Simulation summary

Task: estimate the TASK result for an isolated sheet of InSb$_3$S$_6$ in Cmc2$_1$ (1 ML).
Answer: ionization potential 6.2 eV

Task: estimate the HSE06 result for a (11-20) slab of calcium silver sulfide (CaAg$_2$S$_2$) in P-3m1 (thickness t = 10.3 Å).
Answer: ionization potential 5.3 eV